Crystal	Case	Theory	Remark	Result
amorphous Si91P9 oxide	-	r²SCAN+rVV10	a learned potential made the glass	density 2.259 g/cm³; Young's modulus 66.162 GPa; mean coordination of the cations 4.005; mean bond length 1.614 Å; formation energy -2.891 eV/atom
amorphous Si25Ge22Te53	-	r²SCAN with HSE06's shift	a learned potential made the glass	refractive index at 1550 nm 3.524
amorphous SiAlBOx (Si:Al:B = 39:36:25)	-	r²SCAN+rVV10	a learned potential made the glass; the cells have voids	longitudinal speed of sound 5.77 km/s; transverse speed of sound 3.35 km/s
amorphous silicon lanthanum magnesium titanium oxide (La/(Si+La+Mg+Ti) = 0.08, Mg/(Si+La+Mg+Ti) = 0.06, Ti/(Si+La+Mg+Ti) = 0.06)	-	r²SCAN	a learned potential made the glass	formation energy -2.967 eV/atom
amorphous titanium lead niobium oxide (Pb/(Ti+Pb+Nb) = 0.08, Nb/(Ti+Pb+Nb) = 0.07)	-	r²SCAN+rVV10	a learned potential made the glass	harmonic heat capacity (100 K) 0.215 J/(g K); harmonic heat capacity (150 K) 0.340 J/(g K); harmonic heat capacity (200 K) 0.439 J/(g K); harmonic heat capacity (250 K) 0.513 J/(g K); harmonic heat capacity (300 K) 0.568 J/(g K); harmonic heat capacity (400 K) 0.639 J/(g K)
amorphous Ag–Sb–Se (7 at.% Ag, 43 at.% Sb and 50 at.% Se)	-	r²SCAN+rVV10	a learned potential made the glass; this method failed its lab check; its conductivities tend to be low	Allen-Feldman thermal conductivity (600 K) 0.176 W/(m K)
amorphous ZrAlO (atomic ratio Zr:Al:O = 18.2:18.2:63.6)	point defect Clᵢ, mean over sites, Fermi level at the valence band's top, against Cl2 molecules	r²SCAN	the same calculation in HSE06 failed its lab check; a learned potential made the glass	formation energy (charge +1) 0.83 eV; formation energy (charge 0) 1.79 eV; formation energy (charge -1) 2.29 eV
amorphous boron aluminum oxide (Al/(B+Al) = 0.42)	-	r²SCAN+rVV10	a learned potential made the glass	mean Born charge (Al) 2.79 e; mean Born charge (B) 2.20 e; mean Born charge (O) -1.63 e
amorphous silicon boron oxide (B/(Si+B) = 0.17)	-	r²SCAN+rVV10	a learned potential made the glass; the cells have voids	harmonic heat capacity (100 K) 0.272 J/(g K); harmonic heat capacity (150 K) 0.420 J/(g K); harmonic heat capacity (200 K) 0.548 J/(g K); harmonic heat capacity (250 K) 0.657 J/(g K); harmonic heat capacity (300 K) 0.750 J/(g K); harmonic heat capacity (400 K) 0.896 J/(g K)
amorphous In-Zn-O (cation ratio In:Zn = 72:28)	-	r²SCAN+rVV10	a learned potential made the glass	mean Born charge (In) 3.24 e; mean Born charge (O) -2.15 e; mean Born charge (Zn) 2.14 e
amorphous Si67La19Al14 oxide	-	r²SCAN+rVV10	a learned potential made the glass	Cahill-Pohl minimum thermal conductivity at 300 K 0.94 W/(m K); Cahill-Pohl minimum thermal conductivity at high temperature 1.1 W/(m K); longitudinal speed of sound 5.24 km/s; transverse speed of sound 2.97 km/s
amorphous zirconium lanthanum oxide (La/(Zr+La) = 0.24)	-	r²SCAN+rVV10	a learned potential made the glass	density 5.70 g/cm³
amorphous (Zr₀.₈₉Hf₀.₁₁)O₂	-	r²SCAN+rVV10	a learned potential made the glass	mean Born charge (Hf) 5.12 e; mean Born charge (O) -2.60 e; mean Born charge (Zr) 5.20 e
amorphous Si-Ca-O-N (cation ratio Si:Ca = 81:19, N/(N+O) = 0.14)	-	r²SCAN+rVV10	a learned potential made the glass	density 2.57 g/cm³
amorphous Ge–Si–Se (32 at.% Ge, 7 at.% Si and 61 at.% Se)	-	a learned potential	-	density 4.135 g/cm³; number density 33.938 atoms/nm³; mean coordination 2.765
amorphous HfWBaOx (Hf:W:Ba = 50:27:23)	-	r²SCAN+rVV10	a learned potential made the glass	mean Born charge (Ba) 2.91 e; mean Born charge (Hf) 4.77 e; mean Born charge (O) -2.15 e; mean Born charge (W) 4.94 e
amorphous Ge–Sb–Te–S (35 at.% Ge, 7 at.% Sb, 31.9 at.% Te and 26.1 at.% S)	-	a learned potential	-	density 4.581 g/cm³; number density 33.234 atoms/nm³; mean coordination 2.852
amorphous TaPbZrOx (Ta:Pb:Zr = 54:25:21)	-	r²SCAN+rVV10	a learned potential made the glass; this method failed its lab check; its conductivities tend to be low	Allen-Feldman thermal conductivity (100 K) 0.313 W/(m K); Allen-Feldman thermal conductivity (150 K) 0.421 W/(m K); Allen-Feldman thermal conductivity (200 K) 0.500 W/(m K); Allen-Feldman thermal conductivity (250 K) 0.558 W/(m K); Allen-Feldman thermal conductivity (400 K) 0.655 W/(m K); Allen-Feldman thermal conductivity (500 K) 0.687 W/(m K)
Zr–Ti glass (67 at.% Zr and 33 at.% Ti)	-	r²SCAN	a learned potential made the glass; some cells are partly ordered; this method failed its lab check	total thermal conductivity at 300 K 5.47 W/(m K); electronic thermal conductivity at 300 K 4.82 W/(m K); vibrational thermal conductivity at 300 K 0.65 W/(m K)
amorphous ZnZrSnOx (Zn:Zr:Sn = 66:26:8)	-	r²SCAN with HSE06's shift	a learned potential made the glass	refractive index at 633 nm 2.055
amorphous SiNO (atomic ratio Si:N:O = 36.4:18.2:45.5)	point defect Os_Si, mean over sites	HSE	this method missed its lab check in oxides; a learned potential made the glass; HSE06 spreads holes too much in silica	vertical level above valence band (charge +2 to +1) 0.93 eV; vertical level below conduction band (charge +2 to +1) 4.66 eV; vertical level above valence band (charge +1 to 0) 2.45 eV; vertical level below conduction band (charge +1 to 0) 3.01 eV; vertical level above valence band (charge 0 to +1) 0.42 eV; vertical level below conduction band (charge 0 to +1) 5.03 eV
amorphous Hf-Si-O-N (cation ratio Hf:Si = 59:41, N/(N+O) = 0.33)	-	r²SCAN+rVV10	a learned potential made the glass	harmonic heat capacity (100 K) 0.128 J/(g K); harmonic heat capacity (150 K) 0.192 J/(g K); harmonic heat capacity (200 K) 0.245 J/(g K); harmonic heat capacity (250 K) 0.288 J/(g K); harmonic heat capacity (300 K) 0.322 J/(g K); harmonic heat capacity (400 K) 0.369 J/(g K)
amorphous HfSiO (atomic ratio Hf:Si:O = 16.7:16.7:66.7)	point defect Sn_Si, mean over sites	HSE	this method failed its lab check; a learned potential made the glass	transition level above valence band (+1/0) 0.60 eV; transition level below conduction band (+1/0) 5.34 eV; transition level above valence band (0/-1) 4.18 eV; transition level below conduction band (0/-1) 1.76 eV; transition level above valence band (-1/-2) 3.33 eV; transition level below conduction band (-1/-2) 2.61 eV
amorphous SrTiO (atomic ratio Sr:Ti:O = 20:20:60)	point defect N_O, mean over sites	r²SCAN	the same calculation in HSE06 failed its lab check; a learned potential made the glass	transition level above valence band (+1/0) 1.68 eV; transition level above valence band (0/-1) 1.34 eV; transition level above valence band (+1/-1) 1.51 eV